Computed values

Crystal	System	Theory	Remark	Result
O vacancy decorated with 2 H atoms near the amorphous La<sub>2</sub>O<sub>3</sub>/amorphous HfO<sub>2</sub> interface	0.5 Å into the amorphous HfO2 from interface 1	HISS	one site in one model; a lower structure may be missing; the passivant doesn't stay bonded at the defect; includes a wider rearrangement of the stack; its depth differs with its charge; not checked against measurements	total energy gain from adding 2 free H atoms, with the Fermi level at the top of the valence band of amorphous La<sub>2</sub>O<sub>3</sub> 11.25 eV; binding energy of 2 H relative to free atoms (positive = bound), with the Fermi level at midgap of amorphous La<sub>2</sub>O<sub>3</sub> 5.89 eV
complex of one oxygen vacancy and 2 hydrogen atoms near the interface of amorphous Al<sub>2</sub>O<sub>3</sub> with the β-Ga<sub>2</sub>O<sub>3</sub>(-201) substrate	0.7 Å into the amorphous Al2O3 from interface 2	HSE06	one site in one model; not checked against measurements	binding energy (positive if bound) relative to 2 free H atoms (Fermi level at the CBM of β-Ga2O3) 3.88 eV
O vacancy decorated with 2 H atoms near the amorphous ZrO<sub>2</sub>/amorphous SiO<sub>2</sub> interface	1.2 Å into the amorphous ZrO2 from interface 1	HISS	one site in one model; the defect moves or rebonds away from this site; a lower structure may be missing; the passivant doesn't stay bonded at the defect; a nearby site is lower; a lower state of another sort isn't counted; not checked against measurements	total energy gain from adding 2 free H atoms, with the Fermi level at the top of the valence band of amorphous ZrO<sub>2</sub> 11.10 eV; binding energy of 2 H relative to free atoms (positive = bound), with the Fermi level at midgap of amorphous ZrO<sub>2</sub> 5.25 eV
a Si vacancy with added 2 H near the interface of HfO2 on Si(001)	3.1 Å into the Si from interface 1, the upper (001) face of Si against HfO2	r²SCAN	one site in one model; includes a wider rearrangement of the stack; not checked against measurements	total binding energy with respect to 2 isolated H atoms (positive = stable), with the charge state held at 0 6.08 eV; binding energy w.r.t. 2 gas-phase H atoms (positive when bound), Fermi level at the conduction band edge of Si 6.08 eV